1. NH$_2$* decomposition into NH* and H* on molybdenum (321) precovered with 14.4 NH nm⁻², slab area 1.11 × 10⁻¹⁴ cm² per cell: harmonic transition-state theory on r2SCAN+rVV10//rev-vdW-DF2 (remark: the same calculation in rev-vdW-DF2 missed its lab check on clean surfaces' barriers; the barrier may be too high, as the path starts above the reactants' lowest state; the layer rearranges into a higher form than its reference, and a lower one may exist; the search may have missed a lower arrangement of the layer) log10 of the forward rate constant in s⁻¹ (200 °C) -4.7, log10 of the forward rate constant in s⁻¹ (300 °C) -1.6, log10 of the forward rate constant in s⁻¹ (400 °C) 0.6, log10 of the backward rate constant in s⁻¹ (300 °C, per site at unit coverages) -1.7
2. amorphous SiO$_2$ surface with 4.1 OH groups per nm², band of the Si-O stretch of OH bonded to Si (the lower in wavenumber of 2 such; one mode per cell) at the reacting site after the step O-H* + O-MoOCl3* → (O)2MoOCl2* + HCl (earlier: MoOCl4 binds at O-H and loses Cl as HCl), computational cell 1.5 nm² in area: rev-vdW-DF2 (remark: one small patch, and a learned potential made the glass; the product may have lower forms) mean length of the stretching bonds 1.642 Å
3. Ca-doped GaAs (F-43m, 6.25% of Ga sites substituted, 1.4×10²¹ cm⁻³), regularly spaced neutral dopants, constrained to the pristine r2SCAN cell, no SO coupling: TASK on r2SCAN geometries (remark: not checked against measurements) shift of the valence band edge on doping (aligned at the host's cores) 0.095 eV, spectral weight kept by the valence band edge 88 %, share of the valence band edge on Ca 4.0 %, shift of the conduction band edge on doping (aligned at the host's cores) 0.142 eV, spectral weight kept by the conduction band edge 83 %, share of the conduction band edge on Ca 0.0 %
4. monoclinic ZrO$_2$ (P2$_1$/c), zirconium-site nickel, charge +1, spin 1/2, about C1 symmetry, nucleus: O with 1 Ni at 1.87 Å and 3 Zr at 2.19 to 2.32 Å, 3.8 Å from the atom with the most spin: HSE (remark: a lower, rearranged state exists) principal ¹⁷O hyperfine value (smallest in size) 3.35 MHz, principal ¹⁷O hyperfine value (middle in size) 3.94 MHz, principal ¹⁷O hyperfine value (largest in size) 10.0 MHz, core-polarization part of the isotropic ¹⁷O hyperfine coupling -1.65 MHz
5. hydroxylated α-Al$_2$O$_3$(0001) surface bearing 15.3 bridging OH per nm², reaction O-H* + O-Al(acac)2* → (O)2Al(acac)* + Hacac (later ligand exchange; following O-H* + Al(acac)3 → O-Al(acac)2* + Hacac; the grafted Al is bonded to one O and two OH of the surface), simulation box cross-sectional area: 1.37 nm2: r2SCAN+rVV10 Hirshfeld charge of the reacting Al atom (at the transition state) 0.43 e, highest occupied level of the slab (after the step, with any gaseous product gone, relative to vacuum) -5.00 eV, lowest unoccupied level of the slab (after the step, with any gaseous product gone, relative to vacuum) -2.06 eV, change in the cell's outward dipole (after the step, with any gaseous product gone, from the surface before the step) 0.23 e Å
6. 2H-MoSe2 (P63/mmc), interstitial Au: r2SCAN+rVV10 with HSE06 band edges (remark: a lower state may be missing; such peaks were too low in GaN) emission peak if radiative (hole capture at charge 0) 0.83 eV
7. a free-standing (100) film of 6 cation layers cut from polar orthorhombic (Pca21) Hf0.5Zr0.5O2, polar axis c, Hf and Zr in alternate planes, with 1 HCl taken up on each face per 26 Å² cell: one-shot HSE06 on r2SCAN+rVV10 orbitals and geometries (remark: not checked against measurements; the bare film is only metastable) energy change from the bare film (per HCl taken up, negative if favorable) -1.356 eV
8. V_O–2H complex near the Al$_2$O$_3$/Ga-terminated GaAs(001) interface, 0.1 Å into the amorphous Al2O3 from interface 1, the upper cation-terminated (001) face of GaAs against Al2O3: TASK (remark: one site in one model; includes a wider rearrangement of the stack; the same calculation in HSE06 missed its lab check) transition level above valence band of GaAs (+2/0) 0.62 eV, transition level above valence band of GaAs (0/-2) 1.28 eV
9. bare β-Mo$_2$N(001), ordered monolayer of the carboxylic acid C5H10O2 (R-COOH → RCOO* + ½ H2, R = butyl), 2-molecule cell, 3.69 molecules/nm²: rev-vdW-DF2 (remark: this kind of calculation missed its lab check; r2SCAN+rVV10's magnetism here may be an artefact; such changes were mostly too negative) change in work function on coating -1.04 eV
10. reaction SiH$_3$Cl* → SiH$_3$* + Cl* on Si-terminated tetragonal WSi$_2$(112) precovered with 9.6 CO per nm², slab area 1.24 × 10⁻¹⁴ cm² per cell: harmonic transition-state theory on optB88-vdW//rev-vdW-DF2 (remark: the same calculation in rev-vdW-DF2 missed its lab check on clean surfaces' barriers; the surface itself rearranges; the layer rearranges into a lower form than its reference; an adsorbed state may be short-lived; the layer has a lower arrangement that the search missed; counts from the reactant's rearranged layer; the top may be too high, as its layer is in a higher form than the reactant's; the search may have missed a lower arrangement of the layer; may include a further rebuilding of the surface; the layer is metastable) log10 of the forward rate constant in s⁻¹ (200 °C) -4.0, log10 of the forward rate constant in s⁻¹ (300 °C) -1.2, log10 of the forward rate constant in s⁻¹ (400 °C) 0.7
11. tetragonal W$_5$Si$_3$ (I4/mcm), structure type W$_5$Si$_3$, tensile axis ∥ [110], other σ$_{ij}$ = 0: r²SCAN lowest phonon frequency (of the zone-centre optical modes, negative if imaginary, at 7.5% tensile strain) 2.32 THz, lowest phonon frequency (of the zone-centre optical modes, negative if imaginary, at 10% tensile strain) 1.66 THz
12. the reaction CH3N* → CH2N* + H* on Si/Ti-terminated Ti5Si3(0001): RPBE//rev-vdW-DF2 (remark: the program warned about an electronic state) activation barrier from the adsorbed reactant 0.84 eV